[PBE+rVV10L] monoclinic Hf2SSe2Te in Pm (remark: doubtful: it includes the strain energy of another functional's geometry): formation energy = -1.26 eV/atom
[DFT-PBEsol] tetragonal ordered Mg0.75Zn0.25O in P4/mmm: lattice constant a = 2.991 Å, lattice constant c = 8.447 Å, density = 4.445 g/cm³, mean distance to the nearest neighbour = 2.102 Å, shortest distance between two atoms = 2.091 Å
[DFT (r2SCAN)] rhombohedral AgSbTe2(11-20) slab in R-3m, 8.7 Å thin film (remark: doubtful: it includes the strain energy of another functional's geometry): surface energy = 0.31 J/m2
[PET-OMat-S (machine-learned potential)] triclinic CsRbSn4Cl5Br5 in P1: volume = 35.2 Å³/atom